DFT results

ZnGeAs2(100) [I-42d]/AlAs(100) [F-43m] heterojunction, coincidence cell 2 by r2SCAN+rVV10 (remark: not checked against measurements) -> valence offset (film less substrate) 0.64 eV, conduction offset (film less substrate) -0.44 eV
Zr2Ni on H-terminated diamond(001) by r2SCAN with HSE06 band edges (remark: this method failed its lab check) -> electron barrier 3.92 eV, hole barrier 1.37 eV
La2Si2O7(001) [P21/c]/MnO2(101) [P42/mnm] heterojunction by r2SCAN+rVV10 with HSE06 band edges -> valence offset (film less substrate) -0.34 eV, conduction offset (film less substrate) 4.83 eV
CuGaSe2(101) [I-42d]/ZnSiAs2(101) [I-42d] heterojunction, coincidence cell 2 by r2SCAN+rVV10 with HSE06 band edges (remark: this method missed its lab check) -> valence offset (film less substrate) -0.59 eV, conduction offset (film less substrate) -0.92 eV
CoSi2 on Si(001), with segregated S by r2SCAN with HSE06 band edges (remark: this method failed its lab check) -> electron barrier 0.63 eV, hole barrier 0.49 eV
RhSi(110) [P213] on top of CdS(110) [F-43m] by r2SCAN+rVV10 (remark: this method failed a lab check: work of separation) -> work of separation 1.05 J/m²
ReO3(110) (rhenium trioxide structure)–Co(0001) interface by r2SCAN+rVV10 -> spacing 1.15 Å
Fe3Hf/a-ZrO2 by DFT-r2SCAN (remark: a learned potential made the glass) -> work function of the parted electrode 3.751 eV, unrelaxed work of separation 3.358 J/m²